Calculations on the initial uptake of bis(ethylcyclopentadienyl)ruthenium with no inhibitor on bare Cu(111) vs. methylated amorphous SiO2 standing in for SiOCH, σ(Si-CH3) = 2.8 nm⁻², σ(OH) = 1.4 nm⁻² (precursor supplied at 10 Pa) with transition-state theory on r2SCAN+rVV10 (no better than guessing on published processes) (remark: this method missed its lab check on sticking probabilities; first steps on ideal surfaces, not a film's selectivity; one patch of a glass that a learned potential made; the slab may have a lower form; this approach missed its lab check on selectivity; uptake on Cu(111) may be too high; uptake on SiOCH may be too high) yield a decadic logarithm of the uptake rate ratio r(Cu(111))/r(SiOCH) at 250 °C of 15.8 and a decadic logarithm of the uptake rate ratio r(Cu(111))/r(SiOCH) at 350 °C of 12.6.